{"formula": "TaCo5Al4", "sg": "P4/mmm", "xc": "PBEsol", "lowest optical phonon at the zone centre (negative if imaginary) [cm⁻¹]": 81.75}
{"formula": "Pd2Ge", "sg": "P31m", "case": "Sb substituting for Pd (11-fold site), 1 in 18", "xc": "r2SCAN", "substitution energy [eV]": 2.12}